With r²SCAN, we obtain for calcium iron silver silicide (CaFeAgSi2) (No. 119) (remark: not the ground state; doubtful) a formation enthalpy of -0.25 eV atom⁻¹.
With HSE, we obtain for RuCo2NiRh2Al6 (No. 25) a formation enthalpy of -0.88 eV atom⁻¹.